DFT results

Compound, Symmetry, System, Method, Remark, Result, observed
monoclinic CsCdInP2, "C2/m, No. 12", -, PBEsol+D3, -, mean electron mass 0.14 electron masses, -
Ca2Pt3AuGe4, P-4m2, -, r²SCAN+SOC, -, density of states within about 0.4 eV of the Fermi level 0.392 states/eV per atom, -
orthorhombic HfTa2C2(010) surface, "Immm, No. 71", 8.6 Å film, r²SCAN+D3(BJ)+SOC, -, density of states within about 0.2 eV of the Fermi level 0.345 states/eV per atom, -
monoclinic HfNb2Mo8, "C2/m, No. 12", -, DFT-PBEsol, without LO-TO splitting, top optical phonon 265 cm⁻¹, -
orthorhombic La2Zn6SiGe, "Amm2, No. 38", -, N12, -, density of states within about 0.4 eV of the Fermi level 0.301 states/eV per atom, -
tetragonal Sr4YTe5(110) surface, "I4/m, No. 87", 7.2 Å film, DFT-r2SCAN, -, density of states within about 0.2 eV of the Fermi level 0.446 states/eV per atom, -
D019 Fe3Ga, -, -, HISS, -, density of states within about 0.4 eV of the Fermi level 0.345 states/eV per atom; spin polarisation near the Fermi level -30.09 %; largest spin moment on one atom 3.111 μB, "Fe3Ga (Fm-3m): ordered moment = 1.5 μB (for Fe, 298 K, site A)"
Ga5Al3P8, Pm, "neutral P-on-Al antisite (site 2 of 3), 32-atom cell", DFT-r2SCAN, -, mean outward shift of the defect site's first shell of neighbours -0.021 Å; largest shift of a host atom 0.124 Å, -